DFT results

CmVO<sub>4</sub> (I4<sub>1</sub>/a)
functional: r2SCAN+U
density: 7.93 g/cc
E<sub>hull</sub> (compound itself excluded from the hull): 14 meV/atom

Ba<sub>2</sub>InSbSe<sub>5</sub> (Cmc2<sub>1</sub>)
functional: r2SCAN+rVV10
density: 5.59 g/cc
E<sub>hull</sub> (compound itself excluded from the hull): -11 meV/atom
E<sub>coh</sub> per atom: 4.00 eV/atom
measured: Ba2InSbSe5 (orthorhombic): density = 5.65 g/cm³ (153 K, calculated from X-ray cell)

W<sub>2</sub>MoReC<sub>4</sub> (tungsten molybdenum rhenium carbide) (Amm2)
functional: DFT (PBEsol)
density: 14.31 g/cc
E<sub>hull</sub> (compound itself excluded from the hull): 6 meV/atom
Fermi-level density of states: 0.19 per eV per atom

V<sub>5</sub>MoGe<sub>2</sub> (vanadium molybdenum germanide) (Amm2)
functional: DFT (r2SCAN)
density: 7.43 g/cc
E<sub>hull</sub> (compound itself excluded from the hull): 74 meV/atom
E<sub>coh</sub> per atom: 4.88 eV/atom
Fermi-level density of states: 0.54 per eV per atom

K<sub>6</sub>Hf<sub>2</sub>TiTe<sub>6</sub>Cl<sub>3</sub> (P-31m)
functional: r2SCAN+rVV10
density: 4.59 g/cc
E<sub>hull</sub> (compound itself excluded from the hull): 18 meV/atom
E<sub>coh</sub> per atom: 3.85 eV/atom

NaNb<sub>2</sub>CO<sub>2</sub> (P6<sub>3</sub>/mmc)
functional: DFT (r2SCAN)
density: 6.10 g/cc
E<sub>hull</sub> (compound itself excluded from the hull): 52 meV/atom
E<sub>coh</sub> per atom: 6.35 eV/atom
Fermi-level density of states: 0.18 per eV per atom

K<sub>2</sub>LiSi<sub>4</sub>As<sub>5</sub>Te<sub>2</sub> (Cmc2<sub>1</sub>)
functional: DFT (r2SCAN)
density: 3.63 g/cc
E<sub>hull</sub> (compound itself excluded from the hull): 89 meV/atom
E<sub>coh</sub> per atom: 3.34 eV/atom

Nb-Al compound NbAl<sub>4</sub> (Cmcm)
functional: DFT (r2SCAN)
density: 4.21 g/cc
E<sub>hull</sub> (compound itself excluded from the hull): 105 meV/atom
E<sub>coh</sub> per atom: 4.44 eV/atom
Fermi-level density of states: 0.47 per eV per atom

TmCuO2 (R-3m)
functional: DFT (r2SCAN)
density: 7.54 g/cc
E<sub>hull</sub> (compound itself excluded from the hull): 26 meV/atom

Zn2Sn3Te5 (R3m)
functional: r2SCAN+rVV10
density: 6.01 g/cc
E<sub>hull</sub> (compound itself excluded from the hull): 32 meV/atom
E<sub>coh</sub> per atom: 2.95 eV/atom

Lu<sub>2</sub>Be<sub>2</sub>CoGaO<sub>8</sub> (P2<sub>1</sub>/c)
functional: DFT (r2SCAN)
density: 7.18 g/cc
E<sub>hull</sub> (compound itself excluded from the hull): 33 meV/atom
E<sub>coh</sub> per atom: 6.15 eV/atom

Sc7Se8 (Fm-3m)
functional: DFT (r2SCAN)
density: 4.89 g/cc
E<sub>hull</sub> (compound itself excluded from the hull): 6 meV/atom
E<sub>coh</sub> per atom: 5.13 eV/atom
Fermi-level density of states: 0.48 per eV per atom

ScAlRhTa3O6F12 (P-1)
functional: r2SCAN+rVV10
density: 4.74 g/cc
E<sub>hull</sub> (compound itself excluded from the hull): 165 meV/atom
E<sub>coh</sub> per atom: 5.94 eV/atom

strontia (P6<sub>3</sub>/mmc)
functional: r2SCAN+rVV10
density: 5.06 g/cc
E<sub>hull</sub> (compound itself excluded from the hull): 40 meV/atom
E<sub>coh</sub> per atom: 5.40 eV/atom
measured: SrO (Fm-3m): cohesive energy = 240 kcal/mol; SrO (rock salt, Fm-3m): density = 4.99 g/cm³ (300 K, X-ray density)

Sn-Bi compound SnBi<sub>3</sub> (Im-3m)
functional: r2SCAN+rVV10
density: 9.55 g/cc
E<sub>hull</sub> (compound itself excluded from the hull): 72 meV/atom
E<sub>coh</sub> per atom: 2.70 eV/atom
Fermi-level density of states: 0.50 per eV per atom

Sr-Ca-Sn compound SrCaSn (F-43m)
functional: DFT (r2SCAN)
density: 3.47 g/cc
E<sub>hull</sub> (compound itself excluded from the hull): 74 meV/atom
E<sub>coh</sub> per atom: 3.11 eV/atom

In<sub>3</sub>GeO<sub>6</sub> (Ia-3)
functional: DFT (r2SCAN)
density: 6.79 g/cc
E<sub>hull</sub> (compound itself excluded from the hull): 148 meV/atom
E<sub>coh</sub> per atom: 4.47 eV/atom
Fermi-level density of states: 0.09 per eV per atom

Pd3Au2Cd (P4/nmm)
functional: DFT (r2SCAN)
density: 13.91 g/cc
E<sub>hull</sub> (compound itself excluded from the hull): 7 meV/atom
E<sub>coh</sub> per atom: 3.64 eV/atom
Fermi-level density of states: 0.24 per eV per atom

magnesium indium sulfide (C2/m)
functional: r2SCAN+rVV10
density: 4.20 g/cc
E<sub>coh</sub> per atom: 3.77 eV/atom
measured: MgIn2S4 (spinel, Fd-3m): density = 4.132 g/cm³ (X-ray density)

Nd-Pd-Sn compound NdPdSn (P-62m)
functional: DFT (r2SCAN)
density: 8.87 g/cc
E<sub>hull</sub> (compound itself excluded from the hull): -73 meV/atom
Fermi-level density of states: 0.32 per eV per atom

Sc<sub>4</sub>Ge<sub>2</sub>O<sub>4</sub>Te (I4/mmm)
functional: DFT (r2SCAN)
density: 4.91 g/cc
E<sub>hull</sub> (compound itself excluded from the hull): 70 meV/atom
E<sub>coh</sub> per atom: 6.00 eV/atom
Fermi-level density of states: 0.10 per eV per atom

Cu4Hf3O8 (R-3m)
functional: r2SCAN+U
density: 7.28 g/cc
E<sub>hull</sub> (compound itself excluded from the hull): 184 meV/atom

Sc4TiN5 (I4/m)
functional: DFT (r2SCAN)
density: 4.51 g/cc
E<sub>hull</sub> (compound itself excluded from the hull): 7 meV/atom
Fermi-level density of states: 0.18 per eV per atom

Sr<sub>3</sub>PbO<sub>4</sub> (strontium lead oxide) (Fmm2)
functional: DFT (r2SCAN)
density: 6.35 g/cc
E<sub>hull</sub> (compound itself excluded from the hull): 10 meV/atom
E<sub>coh</sub> per atom: 4.97 eV/atom